Task: estimate the LDA result for monoclinic MoP3TaW in Cm (-3% biaxial strain in the (100) plane).
Answer: DOS near EF (about ±0.2 eV) 0.466 states/eV per atom

Q: What does r²SCAN give for cubic Ga3Li in Pm-3m?
A: The DOS near EF (about ±0.2 eV) is 0.302 states/eV per atom.

Q: What does LAK give for orthorhombic TaTiW2 in Pmmm?
A: The DOS near EF (about ±0.2 eV) is 1.080 states/eV per atom and the mean Fermi velocity ⟨vF⟩ is 4.959 10⁵ m/s.

Q: What does LDA give for orthorhombic C2PbSi in Pmm2 (at 1 GPa)?
A: The DOS near EF (about ±0.2 eV) is 0.291 states/eV per atom and the mean Fermi velocity ⟨vF⟩ is 8.013 10⁵ m/s.